Simulation summary

amorphous InGaZnO4, O atom (bonded to 3 Ga; 2.98 Å from the defect) at interstitial H (charge -1; as a hydroxyl; nearest metals Ga at 2.4 Å, Ga at 2.5 Å, Zn at 2.8 Å, Ga at 2.9 Å and Ga at 3.1 Å) by HSE06 on r2SCAN geometries (remark: such values missed their lab check; a learned potential made the glass; metals trap two of the electrons, and in HSE06 such forms are almost never as stable as charge +1) => C_Q(¹⁷O) 4.94 MHz